Simulation summary

| compound | symmetry | functional | result |
|---|---|---|---|
| triclinic Ba<sub>2</sub>HO<sub>6</sub>Pu | P1, #1 | r2SCAN+U | electrons per atom (filled shells, O 2p) 4.7; band centre from the valence band top (filled shells, O 2p) -2.12 eV; electrons per atom (filled shells, H 1s) 0.3; band centre from the valence band top (filled shells, H 1s) -5.81 eV |
| orthorhombic Co<sub>2</sub>InSc<sub>8</sub> | Imm2, #44 | r2SCAN meta-GGA | electrons per atom (filled shells, Sc 3d) 1.9; band centre from the Fermi level (filled shells, Sc 3d) -1.40 eV; electrons per atom (filled shells, Co 3d) 7.8; band centre from the Fermi level (filled shells, Co 3d) -2.01 eV; electrons per atom (filled shells, In 5s) 1.3; band centre from the Fermi level (filled shells, In 5s) -6.34 eV |
| orthorhombic C<sub>8</sub>H<sub>17</sub>Cl<sub>4</sub>N<sub>3</sub>O<sub>4</sub>Sn | Ima2, #46 | r2SCAN+rVV10 | electrons per atom (filled shells, Sn 5p) 1.1; band centre from the valence band top (filled shells, Sn 5p) -3.82 eV; electrons per atom (filled shells, C 2p) 2.6; band centre from the valence band top (filled shells, C 2p) -5.10 eV; electrons per atom (filled shells, O 2p) 4.7; band centre from the valence band top (filled shells, O 2p) -3.01 eV |
| monoclinic In<sub>3</sub>La<sub>3</sub>Ni<sub>2</sub> | C2/m, #12 | r2SCAN meta-GGA | electrons per atom (filled shells, La 5d) 2.2; band centre from the Fermi level (filled shells, La 5d) -2.07 eV; electrons per atom (filled shells, La 4f) 0.2; band centre from the Fermi level (filled shells, La 4f) -1.42 eV; electrons per atom (filled shells, Ni 3d) 8.9; band centre from the Fermi level (filled shells, Ni 3d) -1.99 eV |
| Mg13Ga2 | P-1 | r2SCAN meta-GGA | electrons per atom (filled shells, Ga 4s) 1.7; band centre from the Fermi level (filled shells, Ga 4s) -6.43 eV; electrons per atom (filled shells, Ga 4p) 3.8; band centre from the Fermi level (filled shells, Ga 4p) -2.63 eV |
| C5H8AgBrN2 | C2/m | r2SCAN+rVV10 | electrons per atom (filled shells, Ag 4d) 9.8; band centre from the valence band top (filled shells, Ag 4d) -3.09 eV; electrons per atom (filled shells, C 2p) 2.9; band centre from the valence band top (filled shells, C 2p) -5.78 eV; electrons per atom (filled shells, N 2p) 3.0; band centre from the valence band top (filled shells, N 2p) -6.41 eV |
| orthorhombic CoLa<sub>2</sub>NiSi<sub>4</sub> | Amm2, #38 | r2SCAN meta-GGA | electrons per atom (filled shells, Ni 3d) 8.9; band centre from the Fermi level (filled shells, Ni 3d) -2.29 eV; electrons per atom (filled shells, Si 3p) 2.9; band centre from the Fermi level (filled shells, Si 3p) -3.21 eV |
| monoclinic Ga<sub>2</sub>NiY<sub>8</sub> | C2/m, #12 | r2SCAN meta-GGA | electrons per atom (filled shells, Ga 4p) 2.6; band centre from the Fermi level (filled shells, Ga 4p) -1.74 eV |
| trigonal La<sub>2</sub>Pd<sub>12</sub>Si<sub>7</sub> | P-3, #147 | r2SCAN meta-GGA | electrons per atom (filled shells, La 5d) 2.2; band centre from the Fermi level (filled shells, La 5d) -2.90 eV; electrons per atom (filled shells, La 4f) 0.2; band centre from the Fermi level (filled shells, La 4f) -2.37 eV; electrons per atom (filled shells, Pd 4d) 9.2; band centre from the Fermi level (filled shells, Pd 4d) -3.85 eV |
| trigonal CrF<sub>6</sub>NaV | P-31c, #163 | r2SCAN+U | electrons per atom (filled shells, Cr 3d) 3.9; band centre from the valence band top (filled shells, Cr 3d) -4.62 eV; electrons per atom (filled shells, V 3d) 3.4; band centre from the valence band top (filled shells, V 3d) -0.70 eV; electrons per atom (filled shells, F 2p) 5.6; band centre from the valence band top (filled shells, F 2p) -6.31 eV |
| monoclinic C<sub>7</sub>H<sub>10</sub>O<sub>5</sub> | P2<sub>1</sub>, #4 | r2SCAN+rVV10 | electrons per atom (filled shells, C 2p) 2.5; band centre from the valence band top (filled shells, C 2p) -5.47 eV; electrons per atom (filled shells, H 1s) 0.6; band centre from the valence band top (filled shells, H 1s) -5.60 eV; electrons per atom (filled shells, O 2p) 4.6; band centre from the valence band top (filled shells, O 2p) -3.92 eV |
| monoclinic MnTe<sub>6</sub>Tl<sub>2</sub>Zr<sub>2</sub> | C2/m, #12 | r2SCAN+rVV10 | electrons per atom (filled shells, Tl 6s) 1.9; band centre from the valence band top (filled shells, Tl 6s) -5.26 eV; electrons per atom (filled shells, Tl 6p) 1.1; electrons per atom (filled shells, Mn 3d) 5.4; band centre from the valence band top (filled shells, Mn 3d) -3.41 eV; electrons per atom (filled shells, Zr 4d) 2.8 |
| orthorhombic PtSnTb | Pnma, #62 | r2SCAN meta-GGA | electrons per atom (filled shells, Tb 5d) 2.1; band centre from the Fermi level (filled shells, Tb 5d) -2.63 eV; electrons per atom (filled shells, Pt 5d) 9.0; band centre from the Fermi level (filled shells, Pt 5d) -3.60 eV; electrons per atom (filled shells, Sn 5s) 1.3; band centre from the Fermi level (filled shells, Sn 5s) -8.03 eV |
| orthorhombic IrNiRuTi | Pmmm, #47 | r2SCAN meta-GGA | electrons per atom (filled shells, Ir 5d) 7.9; band centre from the Fermi level (filled shells, Ir 5d) -3.38 eV |
| MnTi(BO3)2 | R-3 | r2SCAN+U | electrons per atom (filled shells, Mn 3d) 5.1; band centre from the valence band top (filled shells, Mn 3d) -2.12 eV; electrons per atom (filled shells, Ti 3d) 1.8; band centre from the valence band top (filled shells, Ti 3d) -4.59 eV; electrons per atom (filled shells, B 2p) 1.0; band centre from the valence band top (filled shells, B 2p) -5.79 eV |
| orthorhombic Ni<sub>2</sub>RhS<sub>4</sub> | Imma, #74 | r2SCAN meta-GGA | electrons per atom (filled shells, Ni 3d) 8.6; band centre from the Fermi level (filled shells, Ni 3d) -2.46 eV; electrons per atom (filled shells, Rh 4d) 7.8; band centre from the Fermi level (filled shells, Rh 4d) -3.10 eV; electrons per atom (filled shells, S 3p) 4.5; band centre from the Fermi level (filled shells, S 3p) -4.34 eV |